{"formula": "C8H14ClN3O4S", "sg": "P21", "xc": "r²SCAN+rVV10", "m_h* along a [m_e]": 2.5}
{"formula": "KAcTe2", "sg": "R-3m", "xc": "r²SCAN+rVV10", "in-plane (ab) hole effective mass [m_e]": 0.83, "m_h* along c [m_e]": 2.0}
{"formula": "BiAsO4", "sg": "Cmcm", "xc": "r2SCAN", "m_h* along a [m_e]": 0.65, "m_h* along c [m_e]": 0.68, "hole effective mass along b [m_e]": 4.0}
{"formula": "AmAtF", "sg": "P4/nmm", "xc": "r²SCAN+rVV10", "in-plane (ab) hole effective mass [m_e]": 38}